Computed values

LAK on r2SCAN geometries run on a-InGaZnO4 at a low density of 5.24 g/cm³, Zn atom (bonded to 4 O at 1.90 to 2.28 Å), melt-quench model no. 7, without defects (remark: such values missed their lab check; a learned potential made the glass) finished: ⁶⁷Zn C_Q = 29.9 MHz